Calculated properties

[r2SCAN+rVV10] monoclinic Sc₆Sb₅Te [C2/m, #12], Pᵢ: V(host + one P atom) − V(host) = 30.5 Å3, P-induced change in net cell magnetic moment (one atom added) = 0.00 Bohr magnetons
[r2SCAN] Fe7InN2 [Fm-3m], interstitial P: V(host + one P atom) − V(host) = 10.8 Å3, P-induced change in net cell magnetic moment (one atom added) = -1.26 Bohr magnetons
[r2SCAN] tetragonal ScRhAl₅ [P4/mmm, #123], Pᵢ: V(host + one P atom) − V(host) = 15.1 Å3, P-induced change in net cell magnetic moment (one atom added) = 0.00 Bohr magnetons
[r2SCAN] rhombohedral Zr₃C₂ [R3̄m, #166], Pᵢ: V(host + one P atom) − V(host) = 18.4 Å3, P-induced change in net cell magnetic moment (one atom added) = 0.00 Bohr magnetons
[r2SCAN] rhombohedral Mn₃CoSi₄ [R3, #146], Pᵢ: V(host + one P atom) − V(host) = 14.0 Å3, P-induced change in net cell magnetic moment (one atom added) = -5.02 Bohr magnetons
[r2SCAN] orthorhombic Pd₆Al₅ [Immm, #71], Pᵢ: V(host + one P atom) − V(host) = 10.5 Å3, P-induced change in net cell magnetic moment (one atom added) = 0.00 Bohr magnetons
[r2SCAN] tetragonal V₃B₂ [P4/mbm, #127], Pᵢ (remark: with one B atom pushed out of its site): V(host + one P atom) − V(host) = 16.2 Å3
[r2SCAN] orthorhombic Co₇Ni₃ [Amm2, #38], Pᵢ: V(host + one P atom) − V(host) = 16.5 Å3, P-induced change in net cell magnetic moment (one atom added) = -1.73 Bohr magnetons